Q: What does transition-state theory on rev-vdW-DF2//r²SCAN+rVV10 give for the reaction [C2H5O]* + Mo(cht)(CO)3 → [C2H5O]Mo(cht)(CO)2* + CO (Mo(cht)(CO)3 = tricarbonyl(cycloheptatriene)molybdenum) at a full inhibitor layer of ethanol (bound by EtOH → C2H5O* + ½ H2; 6.7 per nm²) on bare TiN(100) surface (1.78 nm² cell, gas at 10 Pa) (remark: not checked against measurements; from a constrained structure, not a true saddle; its electronic state is in doubt; with estimated vibrations)?
A: The log10 of the rate constant of the reaction from the adsorbed state in s⁻¹ (250 °C) is -36.8.